{"formula": "Mg2Hg2S3Se", "sg": "P3m1", "xc": "PBEsol", "heat of formation [eV atom⁻¹]": -0.8}
{"formula": "trigonal Co4Fe3Ge2", "sg": "#164", "xc": "LDA", "remark": "doubtful: it includes the strain energy of another functional's geometry", "heat of formation [eV atom⁻¹]": -0.2}
{"formula": "Hf4AgCu", "sg": "P4/mmm", "xc": "r2SCAN-L", "heat of formation [eV atom⁻¹]": -0.1}
{"formula": "orthorhombic PtRuMoTi", "sg": "#40", "xc": "rev-vdW-DF2", "remark": "doubtful: it includes the strain energy of another functional's geometry", "heat of formation [eV atom⁻¹]": -0.3}
{"formula": "monoclinic Cd2Pt4YCa3", "sg": "#5", "xc": "r2SCAN+SOC", "remark": "doubtful: it includes the strain energy of another functional's geometry", "heat of formation [eV atom⁻¹]": -0.9}
{"formula": "Sn3Pb3C4Ge2", "sg": "Cm", "xc": "LDA", "heat of formation [eV atom⁻¹]": 0.9}
{"formula": "Pb5Se4Te", "sg": "R3m", "xc": "PBEsol", "heat of formation [eV atom⁻¹]": -0.3}
{"formula": "monoclinic SnSr3Li4GeN6", "sg": "#8", "xc": "BEEF-vdW", "heat of formation [eV atom⁻¹]": -0.5}
{"formula": "Zr2AgIn", "sg": "Cmmm", "xc": "PET-OMAD-S (machine-learned potential)", "heat of formation [eV atom⁻¹]": -0.2}
{"formula": "hexagonal YBa3", "sg": "#187", "xc": "PBEsol", "heat of formation [eV atom⁻¹]": 0.2}
{"formula": "orthorhombic CoMn3La2Ge4", "sg": "#21", "xc": "PET-OMat-S (machine-learned potential)", "heat of formation [eV atom⁻¹]": -0.5}
{"formula": "LaPt2Cu2", "sg": "P4/mmm", "xc": "MACE-MPA-0 (machine-learned potential)", "heat of formation [eV atom⁻¹]": -0.6}
{"formula": "trigonal Sn2SrTe3", "sg": "#164", "xc": "PBEsol", "heat of formation [eV atom⁻¹]": -0.7}
{"formula": "cubic GaAgIrTi", "sg": "#216", "xc": "RPA@r2SCAN", "heat of formation [eV atom⁻¹]": -0.4}
{"formula": "tetragonal InRbS2", "sg": "#140", "xc": "optB88-vdW", "heat of formation [eV atom⁻¹]": -1.2}
{"formula": "TaBTe", "sg": "R-3m", "xc": "r2SCAN", "remark": "doubtful: it includes the strain energy of another functional's geometry", "heat of formation [eV atom⁻¹]": -0.5}
{"formula": "trigonal Zn3Be3Se5Te", "sg": "#156", "xc": "PET-OMAD-S (machine-learned potential)", "heat of formation [eV atom⁻¹]": -0.6}
{"formula": "HgIn2PbCl4", "sg": "C2/m", "xc": "r2SCAN", "heat of formation [eV atom⁻¹]": -1.0}
{"formula": "Rb2SiF2Cl4", "sg": "C2/m", "xc": "AM05", "heat of formation [eV atom⁻¹]": -2.3}
{"formula": "cubic BiGaBa2O6", "sg": "#225", "xc": "r2SCAN", "heat of formation [eV atom⁻¹]": -2.2}
{"formula": "orthorhombic InZn2", "sg": "#63", "xc": "r2SCAN", "heat of formation [eV atom⁻¹]": 0.1}
{"formula": "orthorhombic IrGe2", "sg": "#58", "xc": "r2SCAN+rVV10", "heat of formation [eV atom⁻¹]": -0.2}
{"formula": "chalcopyrite silver aluminum telluride", "xc": "mBEEF", "heat of formation [eV atom⁻¹]": -0.5}
{"formula": "tetragonal Ga2MgSc3", "sg": "#123", "xc": "r2SCAN", "heat of formation [eV atom⁻¹]": -0.5}
{"formula": "hexagonal Ti4GeC2Sb", "sg": "#187", "xc": "PET-OMAD-S (machine-learned potential)", "heat of formation [eV atom⁻¹]": -0.8}
{"formula": "orthorhombic Al5Ge", "sg": "#65", "xc": "SG4", "heat of formation [eV atom⁻¹]": 0.0}
{"formula": "orthorhombic Hf4C3N", "sg": "#65", "xc": "TM", "heat of formation [eV atom⁻¹]": -1.3}
{"formula": "trigonal LiGeP", "sg": "#156", "xc": "PBEsol", "heat of formation [eV atom⁻¹]": -0.3}
{"formula": "tetragonal Ga5InSb6", "sg": "#115", "xc": "PET-MAD-S 1.6 (machine-learned potential)", "heat of formation [eV atom⁻¹]": -0.2}
{"formula": "monoclinic BiSrBO4", "sg": "#12", "xc": "r2SCAN", "heat of formation [eV atom⁻¹]": -2.4}
{"formula": "tetragonal Cu2IrMn", "sg": "#139", "xc": "LDA", "remark": "doubtful: it includes the strain energy of another functional's geometry", "heat of formation [eV atom⁻¹]": 0.2}
{"formula": "orthorhombic TaCu3S2Te2", "sg": "#35", "xc": "LDA", "remark": "doubtful: it includes the strain energy of another functional's geometry", "heat of formation [eV atom⁻¹]": -0.4}